With rev-vdW-DF2, we obtain for the elementary step CH3* → CH2* + H* on the Ru/Si-terminated (110) surface of RuSi in the CsCl structure type (remark: this method missed its lab check) an E_a from the adsorbed reactant of 0.70 eV.
Calculations on C on O's site next to Mg on Si's site in α-quartz SiO2 [P3221] (charge +1, C1 symmetry, atom: the defect's C, with 2 O and 1 Si as neighbours) with r²SCAN yield a maximum eigenvalue of the atom's 3×3 on-site Hessian block (all other atoms frozen) of 44.7 eV/Å², a self-force constant along the middle principal axis with the rest of the lattice frozen of 24.3 eV/Å² and a smallest eigenvalue of the on-site force-constant matrix with all other atoms held fixed of 7.10 eV/Å².
With B3LYP-D4/C-PCM, we obtain for TS2 for Ge–O cleavage in GeCl3-OGeH3 (GeO2 cluster model) by F⁻ in water (3 further explicit waters, etchant at 1 mol/L, associative path; at this point: Ge-O forms) a d(Ge–O) for the bond to the leaving group of 1.801 angstrom, a magnitude of the unstable-mode frequency of 74 cm-1, an internuclear distance of the nascent Ge–O bond of 3.045 angstrom and a ∠(forming bond, bond to LG) of 74 °.
With r2SCAN with semicore states, we obtain for an O atom (bonded to 1 In, 1 Ga and 1 Zn at 1.87 to 2.14 Å) in a-InGaZnO4 obtained at a quenching rate of 270 K ps⁻¹ (melt-quench model no. 8, without defects) (remark: such values missed their lab check; a learned potential made the glass) a nuclear quadrupole coupling constant C_Q of ¹⁷O of 5.25 MHz.
Calculations on the reaction Ni(iPr-amd)* + H* → Ni* + HiPr-amd* on Si-terminated NiSi2(111) (HiPr-amd: N,N'-diisopropylacetamidine, iPr-amd: N,N'-diisopropylacetamidinate) with harmonic transition-state theory on optB88-vdW//rev-vdW-DF2 (remark: the same calculation in rev-vdW-DF2 missed its lab check on barriers; a much lower path may exist) yield a log10 of the forward rate constant in site⁻¹ s⁻¹ at 200 °C and unit coverages of -4.1, a log10 of the forward rate constant in site⁻¹ s⁻¹ at 300 °C and unit coverages of -1.1, a log10 of the forward rate constant in site⁻¹ s⁻¹ at 400 °C and unit coverages of 1.0 and a log10 of the site-normalized backward rate constant in s⁻¹ at unit coverages, 300 °C of 6.1.
Calculations on Pd on Si's site in diamond cubic Si [Fd-3m] (net spin 0 μB at charge 0 and 1 μB at charge -1) with HSE (remark: the spin is unsure; the carrier changes its orbital on the way; from an extrapolated curve; such barriers missed their lab check, and real ones can be far lower) yield a classical barrier to electron trapping by the defect in charge state 0, from configuration-coordinate curves of 0.02 eV.
Calculations on a Cl atom (bonded to 3 Ru of the surface) of the adsorbed product of the step TaCl5 → TaCl4* + Cl* on clean (0001) surface of ruthenium (adsorption density 0.99 nm⁻²) with r2SCAN+rVV10 (remark: the product may have lower forms) yield a minimum Cl–Ru bond distance to the substrate of 2.46 angstrom, a d_max(Cl–Ru) to the surface of 2.49 angstrom and a z coordinate relative to the highest non-hydrogen atom of the slab without adsorbate of 1.9 angstrom.
With rev-vdW-DF2//r2SCAN+rVV10, we obtain for methoxo(methyl)bis(methylcyclopentadienyl)hafnium adsorbed on a full inhibitor layer of ethanol (bound by EtOH → C2H5O* + ½ H2; 4.7 per nm²) on bare copper(111) (1.48 nm² surface unit cell) (remark: not checked against measurements) a molecular adsorption energy (negative if bound) of -0.55 eV.
Calculations on a C interstitial defect (C_{i}) in beta-Si3N4 (charge -1, spin 1/2, about Cs symmetry, nucleus: Si with 5 N at 1.76 to 1.94 Å, 1.9 Å from the atom with the most spin) with HSE (remark: the isotropic part lacks core polarization) yield a ²⁹Si HFC A_xx (principal value of smallest magnitude) of 22.8 MHz, an intermediate-magnitude principal value of the ²⁹Si hyperfine tensor of 23.3 MHz and a ²⁹Si principal hyperfine coupling constant of largest magnitude of 23.9 MHz.
With detailed balance with unit sticking on RPBE//rev-vdW-DF2, we obtain for SiF2 adsorbed on Mo(111) (remark: the same calculation in rev-vdW-DF2 missed its lab check on binding energies) a log10(k_des/s⁻¹) at 200 °C of -7.7, a log10(k_des/s⁻¹) at 300 °C of -3.4 and a log10(k_des/s⁻¹) at 400 °C of -0.4.
With rev-vdW-DF2//r2SCAN+rVV10, we obtain for the reaction PH3(g) + Cl* → PH2* + HCl(g) (exchange with a surface group; the two bonds swap partners) at a surface Ge atom next to Ge on Cl-covered Si(001)-2×1 (2.36 nm² cell) (remark: not checked against measurements; includes a rearrangement after desorption) an overall reaction barrier, maximum energy rise from any state to a subsequent state, including product desorption of 0.67 eV.
Calculations on SiClI3 adsorbed on Si-terminated TaSi2(10-12) with r2SCAN+rVV10//rev-vdW-DF2 (remark: the same calculation in rev-vdW-DF2 missed its lab check) yield a chemisorption or physisorption energy (negative if bound) of -0.70 eV and a ΔE_form (ref. HCl(g), SiH4(g), HI(g), H2(g)) of -3.55 eV.
With ωB97M-V without VV10//ωB97X-D3(BJ), we obtain for gaseous Ga(OH) (name: hydroxogallium) a μ of 1.46 D.
With scalar-relativistic r2SCAN, we obtain for a free pair of neutral bromine and iridium atoms (interaction energy as a fraction of the bare internuclear repulsion, lowest state identified) (remark: not checked against measurements; lacks spin-orbit coupling, which matters here) an interatomic screening function at 1.8 Å separation of 3.48e-05, an interatomic screening function at 2 Å separation of -0.000118 and an interatomic screening function at 2.2 Å separation of -0.000185.
Calculations on a vacancy of Al in alpha-Al2O3 [R-3c] (net spin 1 μB at charge -2 and 0 μB at charge -3) with DD-r2SCAN (remark: such values missed their lab check) yield a vertical photoluminescence energy for electron capture at charge -2 of 5.47 eV, a Franck-Condon photoionization energy for electron release from charge -3 of 8.76 eV, a classical (Franck-Condon) emission energy for radiative hole capture at charge -3 of 1.39 eV and a vertical absorption energy for exciting a valence band electron to the defect at charge -2 of 4.68 eV.
With one-shot HSE06 on r2SCAN+rVV10 orbitals and geometries, we obtain for a free-standing (101) film of 8 cation layers cut from non-polar orthorhombic (Pbcn) Hf0.5Zr0.5O2 (indexed on a 4.9 × 5.7 × 5.2 Å cell, Hf and Zr in alternate planes, bare) (remark: not checked against measurements; it may have no barrier to the lower form; only metastable; the k-mesh can miss a band edge) an electron affinity (E_vac − bulk E_C), higher-E_vac face of 1.63 eV and an electron affinity from the bulk CBM at the surface with the lower vacuum level of 0.71 eV.
Calculations on the second transition state in the aqueous cleavage of the Si-N bond of Si(OH)3-NH2 (a cluster model of silicon nitride) by NH2OH (by its O) (3 further explicit waters, etchant at 1 mol/L, associative path; at this point: H transfer) with ωB97M-V/SMD//B3LYP-D4 yield a Si-N WBO (bond to leaving group) of 0.43, an IAO net charge q(Si) of the central atom of 1.83 e and an intrinsic atomic orbital (IAO) charge of the departing nitrogen of -0.76 e.
Calculations on a free pair of neutral boron and lanthanum atoms (lowest-lying state found, measured from the free-atom dissociation limit) with scalar-relativistic PBE0 (remark: not checked against measurements) yield an energy relative to the separated atoms at R = 0.45 Å of 804.4 eV, an energy relative to the separated atoms at R = 0.5 Å of 599.9 eV, an energy relative to the separated atoms at R = 0.6 Å of 344.9 eV, an energy relative to the separated atoms at R = 0.7 Å of 209.3 eV, an energy relative to the separated atoms at R = 0.8 Å of 132.8 eV and an energy relative to the separated atoms at R = 0.9 Å of 85.63 eV.
Calculations on gaseous TiI3 (name: titanium triiodide) with binary-encounter-Bethe (BEB) theory on Hartree-Fock orbitals with an ωB97M-V threshold (remark: not checked against measurements; its ionization threshold is unsure; Hartree-Fock's electronic state may differ from DFT's) yield a total electron impact ionisation cross-section at 10 eV of 0.182 Å², a total electron impact ionisation cross-section at 12 eV of 1.50 Å², a total electron impact ionisation cross-section at 15 eV of 5.33 Å², a total electron impact ionisation cross-section at 20 eV of 10.2 Å², a total electron impact ionisation cross-section at 30 eV of 15.4 Å² and a total electron impact ionisation cross-section at 50 eV of 18.2 Å².
Calculations on C-doped GaAs (F-43m, 6.25% of Ga sites substituted, 1.4×10²¹ cm⁻³) (neutral dopants on a regular lattice, r2SCAN cell of the dopant-free crystal) with r²SCAN yield a direction-averaged linear strain of the lattice at zero stress of -0.837 % and a fractional lattice constant change divided by dopant number density of -6.09 Å^3.
Calculations on SiH4 adsorbed on amorphous HfO2 (F: 6.7 nm⁻²) (molecularly adsorbed at 0.84 per nm²) with ωB97M-V//r2SCAN+rVV10 (remark: not checked against measurements; one small patch, and a learned potential made the glass; the surface is metastable, as it has a lower form) yield an E_slab+ads − E_slab − E_ads,free of -0.53 eV.
Calculations on the reaction acac* + HI* → Hacac* + I* on Ni(111) (Hacac: acetylacetone (enol), acac: acetylacetonate) with harmonic transition-state theory on rev-vdW-DF2 (remark: this method missed its lab check on barriers) yield a log10 of the forward rate constant in site⁻¹ s⁻¹ at 200 °C and unit coverages of 11.9, a log10 of the forward rate constant in site⁻¹ s⁻¹ at 300 °C and unit coverages of 12.0, a log10 of the forward rate constant in site⁻¹ s⁻¹ at 400 °C and unit coverages of 12.1 and a log10 of the site-normalized backward rate constant in s⁻¹ at unit coverages, 300 °C of 0.1.
Calculations on the gas-phase reaction AlCl3(NMe3) → AlCl3 + NMe3 with a collision-limit estimate on ωB97M(2)//PBE0-D3(BJ) (remark: not checked against measurements) yield a log10(k∞,max/s⁻¹) at 200 °C of -1.6, a log10(k∞,max/s⁻¹) at 300 °C of 2.0 and a log10(k∞,max/s⁻¹) at 400 °C of 4.5.
Calculations on gaseous Sb(iPr)Cl (name: chloro(isopropyl)antimony) with ωB97M-V//ωB97X-D3(BJ) (remark: not checked against measurements) yield an adiabatic electron affinity EA_ad of 1.47 eV.
With HSE06 (relaxed in HSE06), we obtain for interstitial F in amorphous Ga-Zn oxide (Ga:Zn = 2:1) (at a site where it rests at charge -1 as a fluoride ion, with F bonded to Ga at 1.99 Å, Zn at 2.07 Å, Zn at 2.40 Å, Fermi level at the conduction band minimum, against ½F2) (remark: a learned potential made the glass; not checked against measurements; one site in one model) a defect formation energy E^f[X^q] for q = -1 of -3.59 eV.
With ωB97M-V//ωB97X-D3(BJ), we obtain for the gas-phase dissociation SnCl2(NH3)⁻ (in loosely held pieces) → SnCl(NH3)⁻ (as loosely held pieces) + Cl (remark: not checked against measurements) a dissociation energy at 0 K of 4.24 eV.
With rev-vdW-DF2, we obtain for surface-bound MoOBr4 on (10-11)-oriented hexagonal MoSi2 with silicon termination (remark: the surface itself rearranges) a Mo–O bond length in the adsorbate of 2.19 angstrom.
Calculations on an In atom (bonded to 5 O; 3.19 Å from the defect) at interstitial H (charge -1; as H on metal; nearest metals In at 1.9 Å, In at 1.9 Å, Zn at 2.7 Å, In at 3.2 Å and In at 3.3 Å) in non-crystalline In–Ga–Zn oxide with [In]:[Ga]:[Zn] = 3:2:1 with r²SCAN (remark: not checked against measurements; a learned potential made the glass; usually not the lowest form at this charge; without the cell's charged background, about 0.2 eV higher per unit of positive charge; with the core hole its sign may differ) yield an initial-state In 1s core-level binding energy shift relative to the In average in the defect-free film of -0.21 eV and an initial-state chemical shift of the In 1s XPS binding energy from the same atom's defect-free value of -0.09 eV.
Calculations on gaseous GeH3Et (name: ethylgermane) with ωB97X-D3(BJ) yield a Ge Hirshfeld charge of 0.27 e, a partial charge (Hirshfeld) per terminal H on the central Ge of -0.07 e and a net Hirshfeld charge on the Et ligand of -0.08 e.
With GGA-PBEsol, we obtain for Co substituting for Si at the (011) twin boundary in C54 TiSi2 (0.88 solute atoms per nm², with a the shortest axis and c the longest) (remark: not checked against measurements) a segregation energy from the same sort of site in bulk TiSi2 (negative if bound) at the most stable site of -0.62 eV.
Calculations on the reaction OH* + EtSH → SEt* + H2O (surface group's replacement) on hydroxylated (001) surface of anatase TiO2, bearing 4.7 terminal OH groups per square nanometre (surface cell area 1.28 nm²) with rev-vdW-DF2//r2SCAN+rVV10 (remark: not checked against measurements) yield a ΔE_ads before reaction (negative if bound) of -0.56 eV, an overall reaction energy, from separated reactants to separated products of 0.33 eV, an energy change from separated reactants to products still adsorbed on the surface of 0.06 eV and an energy cost of desorbing the gaseous product from the surface of 0.27 eV.
With LAK + Boltzmann transport with a constant mean free path, we obtain for CaCdSn [P-62m] (r2SCAN-relaxed structure) (remark: not checked against measurements; its Fermi surface is small, so slight doping could change this greatly) a transverse Lorentz-force magnetoresistance Δρ/ρ (mean over three axes, B × MFP = 100 T nm) of 5.3 %, a transverse Lorentz-force magnetoresistance Δρ/ρ (mean over three axes, B × MFP = 1000 T nm) of 170 %, a longitudinal Lorentz-force magnetoresistance Δρ/ρ_0 (three-axis mean, B × mean free path = 100 T nm) of 1.3 % and a longitudinal Lorentz-force magnetoresistance Δρ/ρ_0 (three-axis mean, B × mean free path = 1000 T nm) of 19 %.